First-principles data

Y4ZnSe3 (space group I4/mmm), neutral Se vacancy (site 1 of 2), 32-atom cell, from the pure elements | SCAN+rVV10 (remark: doubtful: it includes the strain energy of another functional's geometry) | defect formation enthalpy ΔH<sub>f</sub> 4.73 eV
SnIn<sub>2</sub>Pd<sub>4</sub>Ca (space group R-3m, No. 166), neutral In on the Pd site (14-fold site), 32-atom simulation cell, with respect to the elemental phases | HSE06 (remark: doubtful: it includes the strain energy of another functional's geometry) | defect formation enthalpy ΔH<sub>f</sub> 2.21 eV
Hf3Ni4Si4 (space group Immm), neutral Hf vacancy (12-fold site), 33-atom cell, from the pure elements | HSE06 (remark: doubtful: it includes the strain energy of another functional's geometry) | defect formation enthalpy ΔH<sub>f</sub> 4.51 eV
ordered Ga<sub>0.2</sub>Al<sub>0.8</sub>N (space group Cm, No. 8), neutral F at an interstitial site, 50-atom simulation cell, with respect to the elemental phases | LDA (remark: doubtful: it includes the strain energy of another functional's geometry) | defect formation enthalpy ΔH<sub>f</sub> 0.59 eV